Calculated properties

## adsorbed CH<sub>2</sub>CHCH on IrAl(110) (mixed Al/Ir termination, Al precoverage 3.9 nm⁻²), surface cell area 1.02 nm²
rev-vdW-DF2 results
shortest bond from adsorbate C to surface Al: 1.94 Å
C-H bond length within the adsorbate: 1.10 Å
longest C-C bond length within the adsorbate: 1.48 Å

## Al(CH<sub>3</sub>)<sub>2</sub>Cl<sub>2</sub>* + Cu* ⟶ Al(CH<sub>3</sub>)Cl<sub>2</sub>* + Cu(CH<sub>3</sub>)* on the mixed Al-Cu termination of the θ phase of CuAl<sub>2</sub>, (101) face
RPBE//rev-vdW-DF2 results
remark: a lower path, on which other bonds change too, may exist
activation barrier from the separately adsorbed reactants: 0.99 eV

## gaseous GeCl2(NEt2), name: dichloro(diethylamido)germanium
binary-encounter-Bethe (BEB) theory on G0W0 levels//ωB97X-D3(BJ) results
remark: not checked against measurements
total electron-impact ionization cross section at 10 eV: 0.247 Å²
total electron-impact ionization cross section at 12 eV: 0.879 Å²
total electron-impact ionization cross section at 15 eV: 3.59 Å²
total electron-impact ionization cross section at 20 eV: 9.24 Å²
total electron-impact ionization cross section at 30 eV: 17.2 Å²
total electron-impact ionization cross section at 50 eV: 23.3 Å²

## amorphous Ga-Zn mixed oxide with a molar Ga-to-Zn ratio of 5:1, O atom (bonded to 3 Ga; 2.71 Å from the defect) at an O vacancy with one H 2.4 Å away (charge -1; as H on metal; the missing O was bonded to 2 Ga and 1 Zn; the metals nearest to the vacant site are Ga at 1.5 Å, Zn at 1.7 Å, Ga at 2.1 Å, Ga at 2.6 Å and Ga at 2.9 Å)
r²SCAN results
remark: such values missed their lab check; a learned potential made the glass; metals trap two of the electrons
quadrupole coupling C_Q of ¹⁷O: 6.26 MHz
field-gradient asymmetry η: 0.45

## ordered In<sub>0.5</sub>Al<sub>0.5</sub>P (P-4m2, #115), Pd<sub>i</sub>, using elemental reference phases for the atomic chemical potentials
HSE06 results
remark: a lower state may be missing; a hybrid suits this metal reservoir poorly; not checked against measurements
formation energy with Fermi level in mid gap: 0.33 eV
most stable charge with Fermi level in mid gap: 0.00 e
formation energy with Fermi level at valence band top (charge +1): 0.22 eV
formation energy with Fermi level at valence band top (charge 0): 0.33 eV

## fluorinated anatase TiO<sub>2</sub>(001) slab with 4.7 terminal F nm⁻², in which 0.8 O nm⁻² have been exchanged, each for 2 F, reaction O(surface) + 2 HF(g) → 2 F(surface) + H2O(g), 1.28 nm² surface cell
HSE06//r²SCAN+rVV10 results
remark: not checked against measurements; a rebuilt layer, which a real surface needn't reach
mean reaction energy (from zero up to this coverage): -1.14 eV

## HfB<sub>2</sub> (hafnium diboride) (P6/mmm, #191), Nb<sub>Hf</sub>, chemical-potential range limited by precipitation of the pure elements or by vacancies forming spontaneously, without other compounds as competing phases
PBEsol on r²SCAN geometries results
remark: not checked against measurements; may not be converged with the cell's size
solution energy (Hf-rich, Nb from bulk Nb): 0.83 eV
solution energy (B-rich, Nb from bulk Nb): -2.40 eV

## Li and B co-doped wurtzite ZnO (8.33% and 8.33% of cation sites, respectively), stress-free, one Zn<sub>40</sub>Li<sub>4</sub>B<sub>4</sub>O<sub>48</sub> SQS, most favourable unconstrained ferroelectric reversal path identified in a cell of 48 f.u.
r²SCAN+rVV10 results
volume per cation site (at the transition state): 22.71 Å³
c/a ratio (at the transition state): 1.621
calculated band gap (at the transition state): 1.4 eV